Simulation summary

LAK on r2SCAN geometries predicts that an O atom (bonded to 4 In; 3.75 Å from the defect) at an O vacancy (charge 0; the missing O was bonded to 2 In and 1 Zn; nearest metals In at 2.0 Å, Zn at 2.1 Å, In at 2.6 Å, In at 2.7 Å and Ga at 3.4 Å) in In-Ga-Zn oxide (amorphous, 3:1:1 metal atomic ratio) (remark: such values missed their lab check; a learned potential made the glass; it may ionize in a larger cell) has an oxygen-17 quadrupolar coupling C_Q of -2.54 MHz.
HSE06 on r2SCAN geometries gives an O atom (bonded to 3 Zn at 1.87 to 1.92 Å) in amorphous InGaZnO4 of low density (5.24 g/cm³) (defect-free, quenched sample 8) (remark: such values missed their lab check; a learned potential made the glass) an oxygen-17 quadrupolar coupling C_Q of 3.08 MHz.
r²SCAN predicts that an O atom (bonded to 1 In and 3 Zn; 2.64 Å from the defect) at an O vacancy (charge 0; the missing O was bonded to 1 Ga and 3 Zn; nearest metals Zn at 1.4 Å, Zn at 1.6 Å, Zn at 2.0 Å, Ga at 2.5 Å and Zn at 2.9 Å) in In-Ga-Zn oxide (amorphous, 1:3:6 metal atomic ratio) (remark: such values missed their lab check; a learned potential made the glass; the sign means little, as η is near 1) has an oxygen-17 quadrupolar coupling C_Q of -1.17 MHz and a quadrupolar asymmetry parameter ηQ of 0.91.
LAK on r2SCAN geometries gives an O atom (neighbours Ga at 1.80 Å (which has 4 O), Zn at 1.89 Å (4 O), Zn at 1.93 Å (4 O); 3.23 Å from the defect) at interstitial H (charge -1; as H on metal; nearest metals Ga at 1.6 Å, Ga at 2.1 Å, Ga at 2.9 Å, Zn at 3.1 Å and Zn at 3.2 Å) in non-crystalline Ga-Zn oxide of metal composition Ga:Zn = 2:1 (remark: such values missed their lab check; a learned potential made the glass; usually not the lowest form at this charge; includes a lasting rearrangement of the glass) an oxygen-17 quadrupolar coupling C_Q of 4.93 MHz and a quadrupolar asymmetry parameter ηQ of 0.41.
r²SCAN gives an O atom (bonded to 2 In and 1 Zn at 1.94 to 2.13 Å) in amorphous In-Ga-Zn oxide (In:Ga:Zn = 1:1:4) (defect-free, quenched sample 4) (remark: such values missed their lab check; a learned potential made the glass) an oxygen-17 quadrupolar coupling C_Q of 4.57 MHz and a quadrupolar asymmetry parameter ηQ of 0.14.
HSE06 on r2SCAN geometries gives an O atom (bonded to 1 In, 1 Ga and 2 Zn; 3.88 Å from the defect) at an O vacancy (charge 0; the missing O was bonded to 4 In; nearest metals In at 1.9 Å, In at 2.2 Å, In at 2.6 Å, In at 2.7 Å and Zn at 3.2 Å) in amorphous In-Ga-Zn oxide (In:Ga:Zn = 2:1:1) (remark: such values missed their lab check; a learned potential made the glass; the sign means little, as η is near 1) an oxygen-17 quadrupolar coupling C_Q of -2.99 MHz.
LAK on r2SCAN geometries gives an O atom (bonded to 4 Ga; 3.92 Å from the defect) at an O vacancy holding one H (charge +1; as H on metal; the missing O was bonded to 4 Ga; nearest metals Ga at 1.8 Å, Ga at 2.1 Å, Ga at 2.2 Å, Ga at 2.3 Å and Ga at 3.4 Å) in amorphous Ga2O3 (remark: such values missed their lab check; a learned potential made the glass; the sign means little, as η is near 1) an oxygen-17 quadrupolar coupling C_Q of 1.97 MHz.